Simulation summary

- Al7AuLa2 (P4mm), gallium-for-aluminum substitution (Ga_Al) (site 2 of 5), 1 in 28: r²SCAN+SOC average DOS within approximately ±0.4 eV of the Fermi level 0.346 states/eV per atom
- SnZrScC (P-6m2), phosphorus-for-carbon substitution (P_C), 1 in 8: DFT-r2SCAN a 3.411 Å, cell parameter along the c axis 14.73 Å, average of the 6 shortest interatomic distances from the doping site 2.470 Å, lattice volume change on a per-atom basis 2.259 %